{"compound": "(101̄0) BiIrY surface", "space_group": "P6̄2m, no. 189", "system": "thickness t = 19.7 Å", "method": "MS0", "work function Φ [eV]": 3.27}
{"compound": "Mn₂Cu₂Ca₃As₄", "space_group": "P3̄m1, no. 164", "system": "Ge at the As position (GeAs) (3-fold site), 1/12 substitution", "method": "MACE-MPA-0 (machine-learned potential)", "substitutional energy [eV]": 1.16}
{"compound": "GaNiRuMn", "space_group": "F4̄3m, no. 216", "method": "HSE", "average DOS within approximately ±0.4 eV of the Fermi level [states/eV per atom]": 0.301, "spin polarization near the Fermi level [%]": 23.71, "largest single-site spin moment (m_max) [Bohr magnetons]": 3.988}
{"compound": "LuAlB2O6", "space_group": "R-3", "system": "Sn substituting for Al, 1 in 4", "method": "r²SCAN", "calculated widest band gap in the vicinity of the Fermi level [eV]": 3.522, "calculated energy separation between the highest filled and lowest empty states [eV]": 0.386}